{"formula": "C9H21Bi", "sg": "Pc", "xc": "r²SCAN+rVV10 shifted to the HSE06 gap", "long-wavelength limit of the optical refractive index n∞": 1.75, "high-frequency dielectric constant": 3.06, "n at 589 nm": 1.79, "Δn (long-wavelength limit)": 0.025, "birefringence Δn at 589 nm": 0.029, "Abbe number": 26}
{"formula": "LiPd2S3 (lithium palladium sulfide)", "sg": "R-3m", "xc": "r²SCAN+rVV10 shifted to the HSE06 gap", "long-wavelength limit of the optical refractive index n∞": 3.37, "high-frequency dielectric constant": 11.4, "n at 589 nm": 4.42, "Δn (long-wavelength limit)": 0.475, "birefringence Δn at 589 nm": 1.508, "photon energy hν at the 1 per micron onset of direct absorption [eV]": 1.21}
{"formula": "Ac2AsH3", "sg": "C2/m", "xc": "r²SCAN shifted to the HSE06 gap", "long-wavelength limit of the optical refractive index n∞": 2.87, "high-frequency dielectric constant": 8.24, "n at 589 nm": 3.60, "Δn (long-wavelength limit)": 0.071, "birefringence Δn at 589 nm": 0.468, "photon energy hν at the 1 per micron onset of direct absorption [eV]": 1.92}
{"formula": "UIBrF", "sg": "R3m", "xc": "r²SCAN+rVV10 shifted to the HSE06 gap", "long-wavelength limit of the optical refractive index n∞": 2.04, "high-frequency dielectric constant": 4.16, "n at 589 nm": 2.16, "Δn (long-wavelength limit)": 0.031, "birefringence Δn at 589 nm": 0.119, "photon energy hν at the 1 per micron onset of direct absorption [eV]": 2.38}
{"formula": "RbErP2O7", "sg": "P21/c", "xc": "r²SCAN shifted to the HSE06 gap", "long-wavelength limit of the optical refractive index n∞": 1.56, "high-frequency dielectric constant": 2.44, "n at 589 nm": 1.57, "Δn (long-wavelength limit)": 0.016, "birefringence Δn at 589 nm": 0.017, "Abbe number": 75}
{"formula": "UNp4S10 (uranium neptunium sulfide)", "sg": "I4/m", "xc": "r²SCAN shifted to the HSE06 gap", "long-wavelength limit of the optical refractive index n∞": 2.91, "high-frequency dielectric constant": 8.44, "n at 589 nm": 3.71, "Δn (long-wavelength limit)": 0.077, "birefringence Δn at 589 nm": 0.173, "photon energy hν at the 1 per micron onset of direct absorption [eV]": 1.99}
{"formula": "Sr2Al2O5 (strontium aluminum oxide)", "sg": "Ima2", "xc": "r²SCAN shifted to the HSE06 gap", "long-wavelength limit of the optical refractive index n∞": 1.77, "high-frequency dielectric constant": 3.14, "n at 589 nm": 1.79, "Δn (long-wavelength limit)": 0.030, "birefringence Δn at 589 nm": 0.032, "Abbe number": 53}
{"formula": "BaSrHfSnO6", "sg": "F-43m", "xc": "r²SCAN shifted to the HSE06 gap", "long-wavelength limit of the optical refractive index n∞": 1.95, "high-frequency dielectric constant": 3.81, "n at 589 nm": 1.98, "Abbe number": 45, "photon energy hν at the 1 per micron onset of direct absorption [eV]": 6.31, "calculated energy difference ΔE (absorption onset minus band gap) [eV]": 0.49}
{"formula": "Sr2AmTaO6 (strontium americium tantalum oxide)", "sg": "P21/c", "xc": "r²SCAN shifted to the HSE06 gap", "long-wavelength limit of the optical refractive index n∞": 1.97, "high-frequency dielectric constant": 3.90, "n at 589 nm": 2.02, "Δn (long-wavelength limit)": 0.015, "birefringence Δn at 589 nm": 0.018, "Abbe number": 23}
{"formula": "cubic potassium silicofluoride", "sg": "Fm-3m", "measured": "refractive index = 1.34 (hieratite, at 589 nm)", "xc": "r²SCAN shifted to the HSE06 gap", "long-wavelength limit of the optical refractive index n∞": 1.37, "high-frequency dielectric constant": 1.88, "n at 589 nm": 1.37, "Abbe number": 140, "photon energy hν at the 1 per micron onset of direct absorption [eV]": 10.60, "calculated energy difference ΔE (absorption onset minus band gap) [eV]": 0.68}
{"formula": "BaSrMnO4 (barium strontium manganese oxide)", "sg": "I4mm", "xc": "r²SCAN+U shifted to the HSE06 gap", "long-wavelength limit of the optical refractive index n∞": 2.27, "high-frequency dielectric constant": 5.17, "n at 589 nm": 2.55, "Δn (long-wavelength limit)": 0.029, "birefringence Δn at 589 nm": 0.246, "photon energy hν at the 1 per micron onset of direct absorption [eV]": 2.19}
{"formula": "C4H12CoN2O6S2", "sg": "P21/c", "xc": "r²SCAN+rVV10 shifted to the HSE06 gap", "long-wavelength limit of the optical refractive index n∞": 1.59, "high-frequency dielectric constant": 2.52, "n at 589 nm": 1.60, "Δn (long-wavelength limit)": 0.023, "birefringence Δn at 589 nm": 0.023, "Abbe number": 88}